In2Ga2AsSb3 in Pmm2, ε_biax = +1% in the (100) plane; r2SCAN meta-GGA (remark: without LO-TO splitting); highest Γ-point phonon frequency: 223 1/cm
Be2Zn in Fd-3m; HSE06 hybrid DFT; lowest ω_opt(Γ) (< 0 if imaginary): 167.1 1/cm
Sr2ScAlO6 in Fm-3m; MACE-MPA-0 (machine-learned potential); lowest ω_opt(Γ) (< 0 if imaginary): 12.82 1/cm
YCuSi in P-62m; r2SCAN meta-GGA (remark: doubtful); bulk resistivity at room temperature: 56.1 μΩ·cm
Sr4SnP in P4/mmm; r2SCAN meta-GGA; formation energy: -0.85 eV per atom
L10 TiAl; HSEsol (remark: without LO-TO splitting); highest Γ-point phonon frequency: 305 1/cm
NbAu5 in Cmmm, -1.6% uniaxial strain parallel to [001]; r2SCAN meta-GGA; longest Au bond length in the first coordination shell: 3.050 angstrom; average strain perpendicular to the loading direction: 0.735 %
NbW3Ti2C3 in P3m1; revTPSS; DOS within ~0.2 eV of EF: 0.441 states/eV per atom
MoPtNi2 in I-4m2; DFT (PBEsol); lowest ω_opt(Γ) (< 0 if imaginary): 159.7 1/cm; phonon-limited basal-plane resistivity at 300 K: 18.65 μΩ·cm; phonon-limited resistivity along the c axis at 300 K: 51.08 μΩ·cm; λe-ph: 0.378; electronic MFP λe (T = 300 K): 4.565 nm
HfTiNbGe in P4mm; DFT (PBEsol); cell volume per atom: 17.2 Å3/atom
ScGe2NbO8 in I-4m2; DFT (PBEsol); elastic stiffness coefficient c13: 141.8 GPa; elastic stiffness coefficient c33: 447.4 GPa; elastic stiffness coefficient c44: 84.50 GPa; νH: 0.320; longitudinal sound speed in the polycrystalline material: 7.922 km s⁻¹; polycrystalline transverse sound velocity: 4.080 km s⁻¹
Cd3Zn4S7 in R3m; DFT (PBEsol) (remark: doubtful); ε(0): 9.6
PtPd2Cu in Cmmm; HSE06 hybrid DFT; cell volume per atom: 14.3 Å3/atom
Rb2TiBrCl5 in I4mm; r2SCAN meta-GGA; calculated band gap Eg: 2.10 eV
Zr2PdSb3 in P-4m2; HISS; lowest ω_opt(Γ) (< 0 if imaginary): 55.05 1/cm
MgTiCuZn in F-43m, at 5 GPa; r2SCAN meta-GGA (remark: without LO-TO splitting); highest Γ-point phonon frequency: 314 1/cm